Computed values

TiHfSi (#194) (ε_biax = +2.4% in the (0001) plane, all other strains zero) was studied in r²SCAN (remark: doubtful), where its electronic DOS in a window of about ±0.2 eV centered on the Fermi energy equals 0.317 states/eV per atom. Ta2NbSi6 (#21) ((001)-plane biaxial strain: -1%) was studied in rSCAN, where its electronic DOS in a window of about ±0.2 eV centered on the Fermi energy equals 0.323 states/eV per atom.